{"compound": "MoWPt4", "space_group": "No. 47", "system": "(1,1) superlattice", "method": "r2SCAN", "average distance from Mo to its 12 nearest neighbors [Å]": 2.776}